When CHOH adsorbed on CO-precovered Ir(111) with 7.8 CO per nm² (slab area 1.03 × 10⁻¹⁴ cm² per cell) is calculated with optB88-vdW//rev-vdW-DF2 (remark: the same calculation in rev-vdW-DF2 missed its lab check on clean surfaces; the layer rearranges into a higher form than its reference, and a lower one may exist), the ΔE_form with CH4, H2O and H2 gases as the energy reference is 1.44 eV and the adsorption energy penalty vs. the clean surface (positive = weaker binding) is 0.53 eV.